First-principles data

PbSnSeTe (space group P21/m) by DFT (LDA) → volume 29 Å3/atom
InGa3NAs3 (space group Pm), +2% biaxial strain in the (010) plane by HSEsol → calculated electronic band gap 0.0 eV
PbCdAg2S2Se2 (space group Fmm2), +3.6% shear strain between [100] and [010] by HSE12+SOC → strain energy 0.829 meV per atom, shear stress σs 0.273 GPa
Cu3PSe4 (space group P-43m) by HSE03 → bulk modulus B 64 GPa
Al2CuPtAg2 (space group C2) by r²SCAN+rVV10 → formation enthalpy -0.3 eV per atom
SnO (space group Pca2_1) by rVV10 → lowest optical-branch frequency at the BZ center (negative for an imaginary mode) 74.74 cm^-1
In2GaSbTe6 (space group Pm) by rev-vdW-DF2 → N(E) within ~0.2 eV of EF 0.295 states/eV per atom
Al3InSbAs3 (space group Pm) by DFT-PBEsol → lowest optical-branch frequency at the BZ center (negative for an imaginary mode) 45.31 cm^-1
ZrCa6Se8 (space group Fm-3m), -2.25% biaxial strain in the (001) plane, other dimensions held by DFT-HSE06 → lowest optical-branch frequency at the BZ center (negative for an imaginary mode) 73.80 cm^-1
Bi2As3P3S12 (space group Pm) by MS1 (remark: doubtful: it includes the strain energy of another functional's geometry) → formation enthalpy 0.0 eV per atom
Pt5PdGe2Si (space group Amm2) by DFT-r2SCAN → formation enthalpy -0.5 eV per atom
Cu2CaSeS (space group C2/m) by DFT-PBEsol → CBM effective mass 0.15 m0
ordered Al0.8Ga0.2As (space group Imm2) by DFT-r2SCAN (remark: doubtful) → CBM effective mass 0.32 m0
LiHf (space group P4/nmm) by DFT-r2SCAN → N(E) within ~0.2 eV of EF 0.544 states/eV per atom, Drude plasma energy ħω_p averaged over directions 3.571 eV, in-plane Drude plasma frequency 3.719 eV, c-axis Drude plasma frequency 3.255 eV, direction-averaged ρλ 18.48 10⁻¹⁶ Ω m², in-plane ρλ product 18.18 10⁻¹⁶ Ω m²
BiCaAsO6 (space group P312) by DFT (LDA) (remark: without LO-TO splitting) → maximum zone-center phonon frequency (no LO-TO splitting) 658 cm^-1
AlPtRuTi (space group P4mm) by DFT-PBEsol → formation enthalpy -0.9 eV per atom
Ti4Co3Cu (space group Pmmm), +3% shear strain between [100] and [010] by MVS → N(E) within ~0.2 eV of EF 0.677 states/eV per atom, spin polarisation of the electronic states near the Fermi level 55.64 %, largest on-site spin moment 1.405 μB
AlTlCu2S4 (space group I-4) by DFT-HSE06 → volume 20 Å3/atom
CrVMoWC2 (space group P4mm) by HSEsol → N(E) within ~0.2 eV of EF 0.328 states/eV per atom, shear modulus (VRH average) 202.8 GPa, Young's modulus (Voigt–Reuss–Hill average) 510.3 GPa, elastic constant C11 645.4 GPa, elastic constant C12 229.4 GPa, elastic constant C13 207.8 GPa
AgYSr2Te4 (space group P2/m) by HLE16 → average high-frequency dielectric constant 6.341, static refractive index n(0) averaged over directions 2.518
Rb4PI (space group R-3m) by DFT-r2SCAN → volume 50 Å3/atom
SnTa2 (space group I4/mmm) by DFT-PBEsol → Debye temperature derived from elastic moduli 315.2 K
Mo3TiSi2C6 (space group P3m1), +1.5% uniaxial strain along [0001] by DFT-PBEsol (remark: without LO-TO splitting) → maximum zone-center phonon frequency (no LO-TO splitting) 752 cm^-1
Ge4SnS3Se2 (space group Imm2) by DFT-PBEsol → volume 21 Å3/atom
Ti3Si5 (space group P-62m), on the lattice of Sc3Si5 by DFT-r2SCAN → average nearest-neighbor distance 2.546 angstrom, mean distance between the titanium site and the 10 closest atoms 2.874 angstrom
AlZnPS (space group R3m), -1% biaxial strain in the (10-10) plane by DFT-r2SCAN → volume 20 Å3/atom
Hf3C2N (space group I4/mmm) by DFT-r2SCAN → ρλ along the c-axis 14.36 10⁻¹⁶ Ω m²
GeS2 (space group P3121), +0.75% biaxial strain in the (0001) plane by CHGNet 0.3.0 (machine-learned potential) → strain energy 0.252 meV per atom, average in-plane stress (σxx + σyy)/2 (tensile > 0) 0.235 GPa
V2NbC (space group Cmcm) by SevenNet-l3i5 (machine-learned potential) → volume 12 Å3/atom
Cu6NiRh (space group P4/mmm) by MS2 (remark: doubtful: it includes the strain energy of another functional's geometry) → formation enthalpy 0.1 eV per atom
HgCaCl2 (space group R-3m), +3.38% shear strain between [0001] and [11-20] by HLE16 → calculated Eg^dir 3.289 eV
AlGa2N3 (space group I-4m2), -1.6% uniaxial strain along [110] by DFT-r2SCAN (remark: without LO-TO splitting) → maximum zone-center phonon frequency (no LO-TO splitting) 762 cm^-1